Computed values

Compound & Space group & Theory & Result \\
\hline
orthorhombic CaFe$_2$Ge$_3$ & Cmcm, orthorhombic & DFT (r2SCAN) & principal component of the electric field gradient at the calcium site -0.50 ×10²¹ V/m²; EFG asymmetry parameter η at the Ca site 0.83; Ca quadrupolar coupling constant C$_Q$ (absolute value) 0.495 MHz; highest nuclear quadrupole resonance frequency of calcium 0.098 MHz; principal component of the electric field gradient at the iron site -1.17 ×10²¹ V/m²; EFG asymmetry parameter η at the Fe site 0.03 \\
tetragonal Rb$_2$Cu$_2$CrS$_4$ & P4$_2$/mcm, tetragonal & DFT (r2SCAN) & principal component of the electric field gradient at the sulfur site -4.78 ×10²¹ V/m²; EFG asymmetry parameter η at the S site 0.20; S quadrupolar coupling constant C$_Q$ (absolute value) 8.02 MHz; highest nuclear quadrupole resonance frequency of sulfur 4.04 MHz \\